Simulation summary

Task: estimate the r2SCAN result for tetragonal AuCaYZn (P4mm, no. 99).
Answer: average Bader charge of Ca 1.34 e, average Bader charge of Y 1.61 e, average Bader charge of Au -1.70 e and average Bader charge of Zn -1.26 e

Q: What does r2SCAN give for triclinic Bi₆CaO₂₀P₄ (P-1, no. 2)?
A: The average Bader charge of Ca is 1.67 e, the average Bader charge of Bi is 2.06 e, the average Bader charge of P is 3.86 e and the average Bader charge of O is -1.47 e.

Q: What does r2SCAN give for rhombohedral Co₈IrZr₃ (R3m, no. 160)?
A: The average Bader charge of Zr is 1.53 e, the average Bader charge of Co is -0.42 e and the average Bader charge of Ir is -1.18 e.

Q: What does r²SCAN+U give for tetragonal CuF₆PdRb₂ (I4/mmm, no. 139)?
A: The average Bader charge of Rb is 0.91 e, the average Bader charge of Cu is 1.41 e, the average Bader charge of Pd is 1.30 e and the average Bader charge of F is -0.76 e.

Q: What does r2SCAN give for orthorhombic GeZnZr (Pnma, no. 62)?
A: The average Bader charge of Zr is 1.34 e, the average Bader charge of Zn is -0.18 e and the average Bader charge of Ge is -1.15 e.

Task: estimate the r2SCAN result for monoclinic InNb₄Ta (C2/m, no. 12).
Answer: average Bader charge of Ta 0.00 e, average Bader charge of Nb 0.17 e and average Bader charge of In -0.68 e

Task: estimate the r2SCAN result for hexagonal Ga₂Mg₆Ru (P-62m, no. 189).
Answer: average Bader charge of Mg 1.45 e, average Bader charge of Ru -3.96 e and average Bader charge of Ga -2.38 e

Q: What does r²SCAN+rVV10 give for triclinic C₃₄H₂₀F₄O₂ (P-1, no. 2)?
A: The average Bader charge of C is 0.11 e, the average Bader charge of H is 0.07 e, the average Bader charge of O is -1.18 e and the average Bader charge of F is -0.69 e.

Task: estimate the r²SCAN+U result for tetragonal AcMo₂O₈Pa (I-4, no. 82).
Answer: average Bader charge of Ac 2.32 e, average Bader charge of Pa 3.01 e, average Bader charge of Mo 2.30 e and average Bader charge of O -1.24 e

Q: What does r2SCAN give for orthorhombic BiCs₂O₈PW (Ibca, no. 73)?
A: The average Bader charge of Cs is 0.90 e, the average Bader charge of Bi is 2.15 e, the average Bader charge of W is 2.90 e, the average Bader charge of P is 3.85 e and the average Bader charge of O is -1.34 e.

Task: estimate the r2SCAN result for tetragonal RuSi₃Sr (I4mm, no. 107).
Answer: average Bader charge of Sr 1.34 e, average Bader charge of Ru -1.28 e and average Bader charge of Si -0.02 e

Q: What does r²SCAN+rVV10 give for monoclinic Bi₄ScY₂Zr (P2/m, no. 10)?
A: The average Bader charge of Y is 1.66 e, the average Bader charge of Sc is 1.54 e, the average Bader charge of Zr is 1.51 e and the average Bader charge of Bi is -1.59 e.

Task: estimate the r2SCAN result for orthorhombic CaCu₆Pd₆ (Immm, no. 71).
Answer: average Bader charge of Ca 1.41 e, average Bader charge of Pd -0.32 e and average Bader charge of Cu 0.09 e

Q: What does r²SCAN+rVV10 give for trigonal Br₆LiPu₂ (P-31m, no. 162)?
A: The average Bader charge of Li is 0.92 e, the average Bader charge of Pu is 1.72 e and the average Bader charge of Br is -0.73 e.

Q: What does r2SCAN give for rhombohedral CsF₆InTl₂ (R-3m, no. 166)?
A: The average Bader charge of Cs is 0.93 e, the average Bader charge of Tl is 0.85 e, the average Bader charge of In is 2.16 e and the average Bader charge of F is -0.80 e.

Q: What does r²SCAN+U give for chiolite-type Cr₃F₁₄Na₅?
A: The average Bader charge of Na is 0.91 e, the average Bader charge of Cr is 2.06 e and the average Bader charge of F is -0.77 e.

Task: estimate the r2SCAN result for monoclinic HfO₄Zr (P2₁/c, no. 14).
Answer: average Bader charge of Hf 2.75 e, average Bader charge of Zr 2.72 e and average Bader charge of O -1.37 e

Q: What does r²SCAN+rVV10 give for NH4B11O16(OH)2 (C2/c)?
A: The average Bader charge of N is -1.16 e, the average Bader charge of H is 0.55 e, the average Bader charge of B is 2.43 e and the average Bader charge of O is -1.61 e.

Task: estimate the r²SCAN+rVV10 result for rhombohedral ClCsFI (R3m, no. 160).
Answer: average Bader charge of Cs 0.88 e, average Bader charge of I 0.45 e, average Bader charge of Cl -0.61 e and average Bader charge of F -0.72 e

Q: What does r2SCAN give for hexagonal Mg₃Y₄ (P6/mmm, no. 191)?
A: The average Bader charge of Y is 0.51 e and the average Bader charge of Mg is -0.68 e.

Q: What does r2SCAN give for tetragonal Au₂GeLaSi (I4mm, no. 107)?
A: The average Bader charge of La is 1.62 e, the average Bader charge of Au is -0.81 e, the average Bader charge of Ge is -0.32 e and the average Bader charge of Si is 0.32 e.

Q: What does r2SCAN give for LuSi (Cmcm)?
A: The average Bader charge of Lu is 1.46 e and the average Bader charge of Si is -1.46 e.

Task: estimate the r2SCAN result for Ag3NiSb3S8 (R-3m).
Answer: average Bader charge of Ag 0.52 e, average Bader charge of Ni 0.89 e, average Bader charge of Sb 1.32 e and average Bader charge of S -0.80 e

Task: estimate the r2SCAN result for hexagonal Al₃Ca₂Ir (P6₃/mmc, no. 194).
Answer: average Bader charge of Ca 1.30 e, average Bader charge of Ir -4.01 e and average Bader charge of Al 0.47 e